First-principles data

With HSE06 hybrid DFT, we obtain for Al on Ti's site in tetragonal SrTiO3 (I4/mcm) (charge 0, spin 1/2, about C1 symmetry, nucleus: Al with 6 O at 1.88 to 1.95 Å, part of the defect, 1.92 Å from the atom with the most spin) (remark: this charge is never the stable one; some of the distortion may be the host's own; the isotropic part lacks core polarization) a principal ²⁷Al hyperfine coupling of smallest magnitude of -17.4 MHz, an aluminum-27 A-tensor principal value ranked second by magnitude of -19.8 MHz and a largest-magnitude principal component of A(²⁷Al) of -20.0 MHz. Calculations on orthorhombic tungsten aluminum boride (Cmcm) (r²SCAN geometry, c < a < b setting) with LAK + Boltzmann transport with a constant mean free path (remark: the same calculation in r2SCAN missed its lab check; a component's sign depends on the scattering that is assumed; so anisotropic that a polycrystal's value can lie far from the mean) yield an ordinary Hall effect (OHE) coefficient in a weak a-axis magnetic field at 295 K (negative for electrons) of -12.7 ×10⁻¹⁰ m³/C, an initial slope dρ_H/dB of the ordinary Hall resistivity for B ∥ b at 295 K (negative if electron-like) of -6.92 ×10⁻¹⁰ m³/C, a low-field ordinary Hall coefficient RH at 295 K for B ∥ c of -9.08 ×10⁻¹⁰ m³/C and a directional mean of the ordinary Hall coefficient for ωcτ ≪ 1 at 295 K (RH < 0 for electrons) of -9.56 ×10⁻¹⁰ m³/C. Calculations on an O atom (bonded to 2 In and 1 Zn; 3.33 Å from the defect) at interstitial H (charge -1; as H on metal; nearest metals In at 1.7 Å, Ga at 2.4 Å, In at 2.6 Å, In at 3.1 Å and In at 3.2 Å) in amorphous-phase InGaZnO₄ with HSE06 on r2SCAN geometries (remark: such values missed their lab check; a learned potential made the glass; usually not the lowest form at this charge) yield a ¹⁷O C_Q of 5.19 MHz. Calculations on MoF6 adsorbed on bare monoclinic HfO2(-111) (coverage 0.76 per nm², reacted: split into MoF5 (on Hf and O) and F (on Hf), 1 Mo-F bond opened) with RPBE-D3//r2SCAN+rVV10 (remark: not checked against measurements; other products may be lower) yield a reactive adsorption energy relative to the gas-phase molecule (negative = exothermic) of -2.22 eV. Calculations on interstitial N in WO3 (P21/c) with r2SCAN with HSE06 band edges (remark: a lower state may be missing) yield a ZPL (h⁺ capture at q = +1) of 1.67 eV and a Franck-Condon shift dFC for capture of a hole by a center of charge +1 of 1.21 eV. Calculations on gaseous SnCl3(NiPr2) with PBE0-D3(BJ) yield a dipole moment μ of 3.77 D, an E(HOMO) of -6.91 eV, a computed E_gap (HOMO-LUMO) of 4.73 eV, a ZPE of 521.0 kJ mol⁻¹, an absolute entropy at 298 K (standard state) of 542 J/(mol K) and a strongest infrared absorption peak, harmonic wavenumber of 1222 1/cm. Calculations on the reactant complex of the gas-phase abstraction Ir(MeCp)(chd) + Cl → Ir(cyclo[C(CH2)CHCHCHCH])(chd) + HCl (doublet; chd: 1,3-cyclohexadiene) with ωB97X-D3(BJ) yield a r(C–H) of the scissile bond of 1.10 Å, a MBO of the C–H bond that breaks in the reaction of 0.95, a Cl-H bond distance (bond that forms during the reaction) of 3.11 Å and a Mayer bond index of the Cl-H bond that the reaction creates of 0.00. Calculations on the dissociation of adsorbed Al(CH₃)Cl into adsorbed Al(CH₃) and Cl on the Al/Co-terminated CoAl(110) surface with optB88-vdW//rev-vdW-DF2 (remark: this method puts whole depositions too far uphill) yield a reaction energy with each species adsorbed separately of -0.24 eV. With harmonic transition-state theory on r2SCAN+rVV10//rev-vdW-DF2, we obtain for the reaction MoO2(NH3)Cl* → MoO2(HCl)(NH2)* on Mo/N-terminated β-Mo2N(001) (remark: the same calculation in rev-vdW-DF2 missed its lab check on barriers; a bond is so stretched that an adsorbate may be little more than its pieces; only an estimate, as no saddle converged) a 300 °C reverse rate constant, log10(k/s⁻¹) of 11.9. With PBE0-D3(BJ)//ωB97X-D3(BJ), we obtain for the gas-phase oxidative addition Ni(CO)3 + Si2H6 → Ni(SiH3)2(CO)3 (remark: the same calculation in ωB97M-V missed its lab check on activation energies) an enthalpy of activation at 298 K (singlet pathway, from separated reactants) of 6.2 kJ mol⁻¹. With ωB97X-D3(BJ), we obtain for the gas-phase silylation reaction Al(CH₃)₂Cl + SiH₂Cl₂ → Al(SiHCl₂)(CH₃)Cl + CH₄ a d(Al–Si) of the new bond in the first product of 2.43 Å, a Mayer bond order between the newly bonded Al and Si atoms in the first product of 0.84, a q_Hirshfeld(Al) in product 1 of 0.48 e, a length of the newly formed H–C bond in the second product of 1.10 Å and a BO_Mayer(H–C) of the new bond in product 2 of 1.00. Calculations on monoclinic ReGe₂ (C2/m) (structure optimized with r2SCAN, axes chosen so that a > c > b) with r2SCAN + spin-orbit coupling yield a ρ·λ (constant-MFP model, with ρ taken as 3/Tr σ) of 54.1 ×10⁻¹⁶ Ω m². Calculations on the densely packed, square-faceted A step on the (111) facet of cubic rhodium metal (Fm-3m) (single-layer height, without reconstruction) with LDA on rescaled PBEsol geometries (remark: not checked against measurements; not resolved from the numerical error) yield a step-step interaction coefficient A (energy per unit length A/w², terrace width w) of 207 meV Å. Calculations on the gas-phase reaction e + SiH₃(OCH₂CF₃) → SiH₂(OCH₂CF₃)⁺ + H + 2e with rearrangement of the fragment ion with r2SCAN-D4//ωB97X-D3(BJ) (remark: not checked against measurements) yield a thermodynamic threshold energy at 0 K of 10.26 eV. Calculations on TaSiAs (P4/nmm) (r2SCAN structure) with r2SCAN + Boltzmann transport with a constant mean free path (remark: this method missed its lab check; the mean Hall coefficient's sign depends on the scattering that is assumed; the bands' parts of the mean Hall coefficient nearly cancel, so unequal scattering could change even its sign) yield an ordinary Hall effect (OHE) coefficient in a weak a-axis magnetic field at 295 K (negative for electrons) of 0.465 ×10⁻¹⁰ m³/C, a low-field ordinary Hall coefficient RH at 295 K for B ∥ c of 12.0 ×10⁻¹⁰ m³/C and a directional mean of the ordinary Hall coefficient for ωcτ ≪ 1 at 295 K (RH < 0 for electrons) of 4.31 ×10⁻¹⁰ m³/C. Calculations on a single gas-phase pair of neutral Kr and Cd atoms (screened-to-unscreened ratio of the internuclear potential, for the lowest state found) with scalar-relativistic r2SCAN (remark: not checked against measurements) yield a ratio of the interatomic potential to the unscreened nuclear Coulomb repulsion at 0.7 Å of 0.0243, a ratio of the interatomic potential to the unscreened nuclear Coulomb repulsion at 0.8 Å of 0.0171, a ratio of the interatomic potential to the unscreened nuclear Coulomb repulsion at 0.9 Å of 0.0118, a ratio of the interatomic potential to the unscreened nuclear Coulomb repulsion at 1 Å of 0.00820, a ratio of the interatomic potential to the unscreened nuclear Coulomb repulsion at 1.1 Å of 0.00581 and a ratio of the interatomic potential to the unscreened nuclear Coulomb repulsion at 1.2 Å of 0.00420.